DFT results

compound & space group & system & method & result & lab value \\
\hline
Al8As3Sb5 & R3m & R3m order with 12% unlike pairs & hybrid DFT (HSE06) & density 4.055 g/cm^3; ⟨d$_{NN}$⟩ 2.560 Å; length of lattice vector a 4.234 Å; c lattice constant 83.04 Å & - \\
phosphorus (P) & #205 & at 4.5 GPa & r²SCAN+D3(BJ) & density 3.795 g/cm^3; ⟨d$_{NN}$⟩ 2.384 Å; shortest P–X distance (X in the first shell) 2.384 Å; first-shell P bond distance (max.) 2.384 Å; volume strain ε$_{V}$ -61.29 % & P (white (cubic), I-43m) at ambient pressure: density = 1.82 g/cm³ \\
Mg$_{2}$Al intermetallic & #63 & - & DFT (r2SCAN) & density 2.096 g/cm^3; ⟨d$_{NN}$⟩ 2.931 Å; length of lattice vector a 9.196 Å; lattice parameter b 5.191 Å; c lattice constant 5.020 Å; minimum nearest-neighbour distance for Al 2.931 Å & - \\
Ag2ZnAsSeS3 & Cm & Cm order with 67% unlike pairs & DFT (r2SCAN) & density 4.815 g/cm^3; ⟨d$_{NN}$⟩ 2.400 Å & - \\
tin monoselenide (SnSe) & #44 & - & rev-vdW-DF2 & density 6.009 g/cm^3; ⟨d$_{NN}$⟩ 2.997 Å; length of lattice vector a 4.251 Å; c lattice constant 4.253 Å; ⟨d⟩ from the Se site to its 3 NNs 3.003 Å & SnSe (orthorhombic, Pnma): density = 6.174 g/cm³ \\
Hf$_{2}$VPt intermetallic & #123 & - & DFT (r2SCAN) & density 14.16 g/cm^3; ⟨d$_{NN}$⟩ 2.833 Å; length of lattice vector a 3.291 Å; c lattice constant 6.529 Å; ⟨d⟩ from the V site to its 8 NNs 2.824 Å & - \\
magnesium lithium lead sulfide (MgLi$_{2}$PbS$_{4}$) & #121 & - & DFT (PBEsol) & density 3.473 g/cm^3; ⟨d$_{NN}$⟩ 2.419 Å; length of lattice vector a 5.616 Å; c lattice constant 11.33 Å; ⟨d⟩ from the Pb site to its 4 NNs 2.505 Å & - \\
HgBe$_{3}$S$_{3}$Te & #156 & - & DFT (r2SCAN) & density 4.898 g/cm^3; ⟨d$_{NN}$⟩ 2.209 Å; length of lattice vector a 3.744 Å; c lattice constant 12.61 Å; ⟨d⟩ from the Be site to its 4 NNs 2.267 Å & - \\
yttrium gallium nitride (YGaN$_{2}$) & #156 & - & DFT (r2SCAN) & density 5.247 g/cm^3; ⟨d$_{NN}$⟩ 2.048 Å; length of lattice vector a 3.491 Å; c lattice constant 11.20 Å; ⟨d⟩ from the Y site to its 4 NNs 2.211 Å & - \\
Rb3CrTe4 & I-43m & -1% biaxial strain in the (001) plane & DFT (r2SCAN) & density 4.120 g/cm^3; ⟨d$_{NN}$⟩ 2.912 Å; shortest Cr–X distance (X in the first shell) 2.526 Å; first-shell Cr bond distance (max.) 2.526 Å; ε$_{⊥}$ (normal to the (001) plane) 0.586 % & - \\
magnesium indium hafnium oxide (MgIn$_{2}$HfO$_{6}$) & #148 & - & DFT (r2SCAN) & density 7.095 g/cm^3; ⟨d$_{NN}$⟩ 2.088 Å; length of lattice vector a 5.420 Å; c lattice constant 14.59 Å; ⟨d⟩ from the In site to its 3 NNs 2.087 Å & - \\
antimony triselenide (Sb$_{2}$Se$_{3}$) & #164 & - & r²SCAN+D3(BJ) & density 5.804 g/cm^3; ⟨d$_{NN}$⟩ 2.826 Å; length of lattice vector a 4.014 Å; c lattice constant 9.850 Å; ⟨d⟩ from the Sb site to its 6 NNs 2.884 Å & Sb2Se3 (orthorhombic, Pnma): density = 5.81 g/cm³ (298 K) \\
Nb$_{2}$ZrS$_{4}$Te$_{2}$ & #164 & - & r²SCAN+rVV10 & density 5.290 g/cm^3; ⟨d$_{NN}$⟩ 2.579 Å; length of lattice vector a 3.574 Å; c lattice constant 18.74 Å; ⟨d⟩ from the Nb site to its 3 NNs 2.480 Å & - \\
ordered Ba$_{0.8}$Ca$_{0.2}$O & #87 & - & hybrid DFT (HSE06) & density 5.651 g/cm^3; ⟨d$_{NN}$⟩ 2.566 Å; length of lattice vector a 8.521 Å; c lattice constant 5.419 Å; ⟨d⟩ from the Ca site to its 6 NNs 2.548 Å & - \\
neptunium palladium silicide (NpPd$_{2}$Si$_{2}$) & #139 & - & DFT (PBEsol) & density 10.25 g/cm^3; ⟨d$_{NN}$⟩ 2.512 Å; length of lattice vector a 3.992 Å; c lattice constant 10.29 Å; ⟨d⟩ from the Pd site to its 4 NNs 2.449 Å & - \\
beryllium copper zirconium sulfide (BeCu$_{2}$ZrS$_{4}$) & #40 & - & hybrid DFT (HSE06) & density 4.134 g/cm^3; ⟨d$_{NN}$⟩ 2.197 Å; length of lattice vector a 7.424 Å; lattice parameter b 8.692 Å; c lattice constant 8.854 Å & - \\